Computed values

| crystal | space group | case | theory | work function [eV] | lab value |
|---|---|---|---|---|---|
| tetragonal BaIr8P4(110) surface | I4/m | film thickness 22.0 Å | DFT-PBEsol | 5.25 | - |
| rhombohedral In5Sn(10-10) surface | R32 | film thickness 9.9 Å | DFT (LDA) | 4.00 | - |
| rhombohedral Sc4Pt2Ag(0001) surface | R-3m | film thickness 7.4 Å | DFT-PBEsol | 2.79 | - |
| CaLaZnIn | - | slab cut parallel to the (110) plane, ca. 8 Å thick, outermost calcium exchanged for europium | DFT-PBEsol | 3.29 | - |
| monoclinic Ti3Te4(110) surface | C2/m | film thickness 3.6 Å | MVS | 4.29 | - |
| ZrAg4 | Immm | (001) surface, 21.8 Å film | SCAN+rVV10 | 3.58 | - |
| monoclinic NbWGe2Si2(100) surface | C2/m | film thickness 4.1 Å | DFT-PBEsol | 4.44 | - |
| cubic LaAgZn2(110) surface | Fm-3m | film thickness 12.1 Å | HISS | 3.18 | - |
| tetragonal LaScRhSi2(100) surface | I-4m2 | film thickness 8.3 Å | TASK | 3.00 | - |
| cubic Mn2Rh6B(111) surface | Fm-3m | film thickness 13.4 Å | r2SCAN+rVV10 | 4.83 | - |
| Hf3IrAl3Si2 | P-62m | (10-10) surface, 17.0 Å film | r2SCAN+D3(BJ) | 3.57 | - |
| ordered W0.5Mo0.5 | - | slab cut parallel to the (100) plane, roughly 8 angstroms thick | DFT-PBEsol | 4.14 | - |
| tetragonal W3RuIr2(101) surface | P4/mmm | film thickness 10.7 Å | DFT (LDA) | 4.54 | - |
| RuO2 | P42/mnm | (100) surface, 6.7 Å film | DFT (LDA) | 6.00 | RuO2 (tetragonal, P42/mnm): work function 5.2 eV |
| Co2N (dicobalt nitride) | - | slab cut parallel to the (100) plane, ca. 8 Å thick, outermost cobalt exchanged for iridium | vdW-DF3-opt2 | 5.50 | - |
| orthorhombic Ta3Pd(010) surface | Cmmm | film thickness 11.0 Å | DFT-PBEsol | 4.62 | - |